r2SCAN meta-GGA gives ScPd6Sn in P4/mmm a net moment of 0.0 μB/atom. r2SCAN meta-GGA predicts that Ag7Cr8Hf8SnS32 in Fmm2 (remark: the magnetic order is undecided) has a net moment of 0.4 μB/atom. r2SCAN meta-GGA predicts that LaIr2In2 in P4/nmm, no. 129 has a net moment of 0.0 μB/atom. r²SCAN+rVV10 gives Nb3WSe8 in Cm, no. 8 (remark: the magnetic order is undecided) a net moment of 0.1 μB/atom. r2SCAN meta-GGA gives NdPt3Ga2 in P6/mmm, no. 191 (remark: 4f moments left out) a net moment of 0.0 μB/atom. r²SCAN+U+rVV10 predicts that NiSc4O8 in Cmmm has a net moment of 0.0 μB/atom. DFT (PBEsol) predicts that NbPSe in Immm, no. 71 has a net moment of 0.0 μB/atom. r²SCAN+rVV10 gives CaNb3O6 in Immm a net moment of 0.0 μB/atom. r2SCAN meta-GGA gives Zn15Hf16WO48 in P1, no. 1 a net moment of 0.0 μB/atom. r²SCAN+rVV10 gives ordered Cd0.5Zn0.5Te in P-4m2, no. 115 a net moment of 0.0 μB/atom. r2SCAN meta-GGA predicts that AcRh2In2 in P4/nmm, no. 129 has a net moment of 0.0 μB/atom. r2SCAN meta-GGA predicts that Ta2Cr3Si in P6_3/mmc, no. 194 has a net moment of 0.0 μB/atom. r2SCAN meta-GGA gives HfCoSn in P-62m, no. 189 a net moment of 0.0 μB/atom. HSEsol predicts that CaYBiSe4 in P2/m has a net moment of 0.0 μB/atom. r²SCAN+rVV10 gives MgH2Se2O8 in P21/c a net moment of 0.0 μB/atom. r2SCAN meta-GGA gives Hf2PtCu in P2_1/m, no. 11 a net moment of 0.0 μB/atom.